{"formula": "C13H14Br2", "sg": "P-1, No. 2", "xc": "r²SCAN+rVV10", "number of electrons in occupied 2p states per C atom": 3.1, "number of electrons in occupied 1s states per H atom": 0.8, "VBM-referenced center of mass of the occupied H 1s partial DOS [eV]": -5.60, "number of electrons in occupied 4p states per Br atom": 5.1, "VBM-referenced center of mass of the occupied Br 4p partial DOS [eV]": -1.81}
{"formula": "Zr6InBi", "sg": "Amm2", "xc": "DFT-r2SCAN", "number of electrons in occupied 4d states per Zr atom": 3.1, "centre of gravity of the occupied Zr 4d states with respect to the Fermi energy [eV]": -1.28, "number of electrons in occupied 5s states per In atom": 1.1, "centre of gravity of the occupied In 5s states with respect to the Fermi energy [eV]": -6.08, "number of electrons in occupied 5p states per In atom": 2.5, "centre of gravity of the occupied In 5p states with respect to the Fermi energy [eV]": -2.11}
{"formula": "TaNbW", "sg": "C2/m", "xc": "DFT-r2SCAN", "number of electrons in occupied 5d states per Ta atom": 4.0, "centre of gravity of the occupied Ta 5d states with respect to the Fermi energy [eV]": -1.96, "number of electrons in occupied 4d states per Nb atom": 4.3, "centre of gravity of the occupied Nb 4d states with respect to the Fermi energy [eV]": -1.89, "number of electrons in occupied 5d states per W atom": 5.0, "centre of gravity of the occupied W 5d states with respect to the Fermi energy [eV]": -2.00}
{"formula": "aluminum tin antimonide (AlSn4Sb5)", "sg": "R3m, No. 160", "xc": "r²SCAN+rVV10", "number of electrons in occupied 3p states per Al atom": 1.9, "number of electrons in occupied 5s states per Sn atom": 1.6, "VBM-referenced center of mass of the occupied Sn 5s partial DOS [eV]": -7.11, "number of electrons in occupied 5p states per Sn atom": 2.4, "VBM-referenced center of mass of the occupied Sn 5p partial DOS [eV]": -3.02, "number of electrons in occupied 5s states per Sb atom": 1.6}